Computed values

At the HSE06 on r2SCAN geometries level, a Zn atom (bonded to 4 O; 3.71 Å from the defect) at interstitial H (charge -1; as a hydroxyl; nearest metals Zn at 2.1 Å, Ga at 2.4 Å, In at 2.5 Å, Zn at 2.6 Å and Zn at 2.7 Å) in amorphous InGaZnO₄ (a-InGaZnO₄) (remark: such values missed their lab check; a learned potential made the glass; metals trap two of the electrons, and in HSE06 such forms are almost never as stable as charge +1; includes a lasting rearrangement of the glass) shows a ⁶⁷Zn NMR quadrupolar coupling parameter C_Q of 33.1 MHz.